According to DFT-r2SCAN, the fcc Cu(111) / 4 atomic planes of bcc Nb(110) / fcc Cu(111) junction (listed from the bottom up, matched at 14:10:14 surface cells, strained by up to 2.1%, each crystal's close-packed rows turned from the last one's by 9° then 9°, the two leads aligned) (remark: an idealized interface) has a Q_Bader/A of the lower Cu of -3.8 e/nm², a net Bader charge of the Nb normalized to interface area of 7.6 e/nm² and a net Bader charge of the upper Cu normalised to interface area of -3.8 e/nm².
According to r2SCAN+rVV10, boron-doped wurtzite GaN (4.17% of cation sites) ((0001) film, +1% epitaxial strain, one Ga46B2N48 SQS supercell) has an effective coordination number of Ga of 4.0, a mean bond length of gallium atoms of 1.951 angstrom, an effective coordination number of B of 4.0, a mean bond length of boron atoms of 1.665 angstrom, an effective coordination number of N of 3.8 and a mean bond length of nitrogen atoms of 1.926 angstrom.
At the DFT-r2SCAN level, an interstitial Al atom in a-SiOₓ (x = 1.5) (q = 0 e, averaged over the simulation cells) (remark: the glass is a bond-switching model) shows a total magnetisation at the diffusion saddle point of 1 μB, a first-neighbor distance of Al at the saddle point for migration of 2.17 angstrom and a distortion energy of the amorphous matrix at the saddle point for migration of 0.72 eV.
At the DFT-HSE06 level, diffusion of the pair of substitutional Cr and a vacancy on Al sites along the (10-14) twin boundary in corundum Al2O3 (net charge -3 e) (remark: not checked against measurements; no finite-size charge correction; the two grains differ in potential) shows an activation energy for migration along [-12-10] of 2.49 eV, an activation energy for migration along [-2021] of 2.34 eV and a migration barrier along the easiest direction, referenced to bulk of -0.63 eV.
According to DFT-r2SCAN, an O atom (bonded to 1 Ga and 3 Zn; 2.61 Å from the defect) at an O vacancy (charge 0; the missing O was bonded to 1 Ga and 3 Zn; nearest metals Zn at 1.3 Å, Zn at 1.6 Å, Zn at 1.8 Å, Ga at 2.3 Å and Zn at 3.3 Å) in Ga-Zn-O in the amorphous phase (Ga:Zn at. ratio 1:5) (remark: such values missed their lab check; a learned potential made the glass) has a ¹⁷O C_Q of -3.20 MHz and an asymmetry parameter of the nuclear quadrupole interaction of 0.17.
According to LC-ωPBE-D3(BJ)/SMD//B3LYP-D4, the breaking of the B–O bond in the [B(OH)F2-OSiH3]⁻ cluster model of borosilicate glass by aqueous HF2⁻ (microsolvated by 3 additional H2O, c(etchant) = 1 mol/L, dissociative path) (remark: this method missed its lab check; continuum solvation is poor at so high a charge; rough, as its top isn't a saddle) has a maximum Gibbs energy rise from the reactants or any minimum to a later transition state at 25 °C of 95.4 kJ/mol and a log10(k_Eyring/s⁻¹) per bond at 25 °C with 1 mol/L etchant of -3.9.
At the RPBE level, substitutional cadmium in fcc rhodium metal (remark: the same calculation in PBEsol missed its lab check) shows a diagonal component of the isotropic elastic dipole tensor, P11 = P22 = P33 (positive for lattice expansion) of 8.1 eV.
According to DFT-r2SCAN, an O atom (bonded to 3 Zn at 1.82 to 1.92 Å) in amorphous In-Ga-Zn oxide (In:Ga:Zn = 2:2:1) (defect-free, quenched sample 8) (remark: such values missed their lab check; a learned potential made the glass) has a ¹⁷O C_Q of 5.10 MHz and an asymmetry parameter of the nuclear quadrupole interaction of 0.16.
According to DFT (LDA), orthorhombic Pca2_1 Hf0.5Zr0.5O2 with Y and Ge on 6.25% and 3.12% of the cation sites and compensating V_O on 1.56% of the O sites (mechanically free, single Zr15Hf14Y2GeO63 SQS, monodomain, long axis as 1, polarization as 3, sign of P taken from the fluorite reference) (remark: not checked against measurements) has an e31 of -0.86 C/m2, an e32 of -1.21 C/m2, an e15 of -0.03 C/m2 and an e24 of 0.69 C/m2.
At the DFT-HSE06 level, molybdenum at an interstitial site in diamond cubic silicon (Fd-3m, cubic) (charge +1, spin 1/2, about C3v symmetry, nucleus: Mo with 10 Si at 2.43 to 2.80 Å, part of the defect and with the most spin) (remark: transition-metal guests' couplings missed their lab check; sensitive to the k-mesh; rough, as it's sensitive to the k-mesh; the orbital term is left out, and may be large) shows an isotropic ⁹⁵Mo hyperfine coupling a of 37.7 MHz and an axial ⁹⁵Mo hyperfine coupling b (A∥ = a + 2b) of -10.9 MHz.
According to DFT-HSE06, Ba2NiSi3 (P-62m, hexagonal) (r2SCAN-relaxed structure) has a specific Sharvin conductance, (0001) plane of 0.417 ×10¹⁵ S/m², a specific Sharvin conductance, (10-10) plane of 0.0976 ×10¹⁵ S/m², a specific Sharvin conductance, (11-20) plane of 0.0981 ×10¹⁵ S/m² and a specific Sharvin conductance, (10-11) plane of 0.391 ×10¹⁵ S/m².
At the HSE06+rVV10 on r2SCAN+rVV10 geometries level, single Li atom on freestanding graphene with a divacancy whose 4 edge carbons each bind a single H (remark: the same calculation in r2SCAN+rVV10 missed its lab check) shows an adsorption energy at the most stable site, relative to the isolated atom (positive = bound) of 1.45 eV, an ETS (through-sheet penetration, free atom = 0) of -0.72 eV, an energy relative to an adatom on the pristine sheet at its deepest site of -0.13 eV and a saddle-point energy for permeation through the sheet, relative to an adatom on the pristine sheet of 0.60 eV.